- Cd3S2Se in R3m, no. 160: r²SCAN theoretical band gap 1.18 eV
- MgZr2Rh in P4mm, no. 99, at 3 GPa: HSE theoretical band gap 0.00 eV
- Ga2AlNAs2 in I-4m2, no. 119: WC theoretical band gap 0.00 eV
- rock-salt baria, +1% biaxial strain in the (110) plane, other dimensions held: HSE theoretical band gap 3.39 eV; vs measured: unstrained BaO (rocksalt, Fm-3m): band gap = 4.0 eV
- ZrHfMo in I4mm: r²SCAN+rVV10 theoretical band gap 0.00 eV
- LiInSSe in I2_12_12_1, no. 24, +3% uniaxial strain along [100], other dimensions held: HISS theoretical band gap 3.24 eV
- Ba3Zn3SbAs2H3 in R3, no. 146: PBEsol+D3(BJ) theoretical band gap 0.90 eV
- Ba2CaMgZn2Se6 in C2/m, no. 12: LDA theoretical band gap 1.85 eV